InGaZnO4 in P2/m, interstitial N, Ga and Zn ordered in rows, charge +1, spin 1, about Cs symmetry, nucleus: In with 6 O at 2.10 to 2.31 Å, 2.95 Å from the atom with the most spin
functional: r2SCAN on HSE06 geometries
remark: this charge is never the stable one; the isotropic part lacks core polarization
isotropic ¹¹⁵In hyperfine coupling a: 26.9 MHz
axial ¹¹⁵In hyperfine coupling b (A∥ = a + 2b): 3.70 MHz

Ti(0001) with 0.8 Cl/nm² on the terrace, etch step *Ti + *Cl → TiCl(g) (the Ti is an adatom, and takes Cl from the terrace), in-plane supercell area: 1.19 nm2
functional: rev-vdW-DF2//r2SCAN+rVV10
remark: not checked against measurements; its electronic state is in doubt; r2SCAN+rVV10's magnetism here may be an artefact; the open-shell product is less sure
reaction energy (to the separated products): 4.94 eV
desorption energy of the gaseous product: 4.86 eV